A (001) film of Ge₄Ir₂Ni (approximately 11 Å thick, indexed in the ordered unit cell, with Co on the outermost Ir sites) was studied in PBEsol, where its workfunction equals 4.60 eV. Within HSE06, tetragonal Mo₅Pt₄(110) surface (space group #139) (17.7 Å slab) is found to have a workfunction of 4.51 eV.